DFT results

| compound | space group | system | theory | remark | result |
|---|---|---|---|---|---|
| tantalum carbide | Fm-3m, no. 225 | Cd_Ta defect | RPBE on r2SCAN geometries | not checked against measurements | Cd impurity formation energy, referenced to bulk Cd and bulk Ta 5.25 eV |
| tantalum nitride | P-6m2, no. 187 | Be_i defect | optB86b-vdW on r2SCAN geometries | not checked against measurements | Be defect formation energy (reference: elemental bulk Be) 3.07 eV |
| ZrN | Fm-3m | interstitial P, most stable site, P takes a site of N and pushes that atom out, P next to 1 N, host N displaced off the lattice sites, P taken from P2 gas | RPBE on rescaled r2SCAN geometries | not checked against measurements | dissolution energy neglecting zero-point vibrations 4.85 eV; zero-point-corrected dissolution energy (zero-point term from r²SCAN) 4.91 eV |
| Nb4N3 | I4/mmm, no. 139 | Ca_Nb defect, the lowest of the inequivalent sites, rich limits set by the pure elements or spontaneous vacancies, ignoring other compounds | optB86b-vdW on r2SCAN geometries | not checked against measurements | Ca impurity formation energy in the Nb-rich limit, referenced to bulk Ca 0.31 eV; Ca impurity formation energy in the N-rich limit, referenced to bulk Ca -1.70 eV |
| extra antimony atom in organosilicate glass (SiCOH) with one methyl group per three Si | - | charge 0, mean over cells' lowest sites | HSE06 on r2SCAN geometries | not checked against measurements; the glass is a bond-switching model | insertion energy relative to an isolated Sb atom -0.30 eV |
| titanium silicon carbide | P6_3/mmc, no. 194 | Bi_C defect | PBEsol on r2SCAN geometries | not checked against measurements | solution energy of Bi relative to bulk Bi and diamond 8.28 eV |
| platinum dialuminide | Fm-3m, no. 225 | Sc_Al defect | PBEsol on r2SCAN geometries | not checked against measurements | Sc impurity formation energy, referenced to bulk Sc and bulk Al -0.03 eV |
| NbN | P-6m2 | In on N's site | r2SCAN meta-GGA | not checked against measurements | E_sol(In) vs. bulk In and N2 12.65 eV |